The neutral Nb vacancy in Nb₂CuC MAX phase (32-atom cell) was studied in DFT-HSE06, where its density of states within about 0.4 eV of the Fermi level equals 0.483 states/eV per atom.